Calculations on the recoil ejection of Mo from the surface of (2×1)-O phase on Mo(110), with half a monolayer of O in threefold hollow sites (Mo given 11.75 eV along the outward surface normal, 10 Mo-Mo and 2 Mo-O bonds to the rest of the surface, Δz = 1.12 Å below the highest atom, 1.12 nm² cell, 0 K, single run) with r2SCAN molecular dynamics yield a site-projected magnetic moment of the Mo (atomic spheres) at 104.78 fs of 4.31 μB, a site-projected magnetic moment of the Mo (atomic spheres) at 131.78 fs of 4.40 μB, a site-projected magnetic moment of the Mo (atomic spheres) at 164.77 fs of 4.46 μB and a site-projected magnetic moment of the Mo (atomic spheres) at 203.77 fs of 4.54 μB.